Task: estimate the r²SCAN result for Zr on Mg's site in MgAl2O4 spinel in Fd-3m.
Answer: Bader charge of the Zr atom (defect charge +2) 2.61 e, Bader charge of the Zr atom (defect charge +1) 2.13 e and Bader charge of the Zr atom (defect charge 0) 1.59 e

Q: What does r2SCAN+rVV10 give for the added Zr atom (originally bonded to 6 F) carrying 3 dmae (the surface has 3 F fewer; dmae = 2-dimethylaminoethoxide) on β-ZrF4(100) slab with one ZrF4 unit added (1.54 nm² surface cell)?
A: The Bader charge of the Zr atom is 2.69 e, the total Bader charge of the ligands is -1.42 e, the outward displacement of the Zr atom is 1.00 Å, the length of the Zr atom's shortest bond to the surface is 2.13 Å and the number of the Zr atom's remaining bonds to the surface is 2.